Computed values

Crystal	Space group	Case	Functional	Remark	Result
Ti4Pt4GeSi3	I-42m, #121	-	GAM	-	calculated widest gap near the Fermi level 0.546 eV; calculated gap between filled and empty levels 0.546 eV
Zr-Ti-Zn compound ZrTiZn4	F-43m, #216	Li-on-Zn substitution, site fraction 1/16	SOGGA11	doubtful	net spin moment of the cell 8.284 μB
VPt3	P21/m	-	GGA-PBEsol	-	density of states within about 0.4 eV of the Fermi level 0.890 states/eV per atom
NbWIrO9	P3	neutral O interstitial, 36-atom cell, from the pure elements	HSE06	doubtful: it includes the strain energy of another functional's geometry	formation energy 0.82 eV